Simulation summary

WC gives trigonal Mg₅ZnTe₆ (P3̄1m) (remark: doubtful: it includes the strain energy of another functional's geometry) an alloy formation enthalpy from the P63/mmc parent compounds MgTe and ZnTe of 14.71 meV atom⁻¹.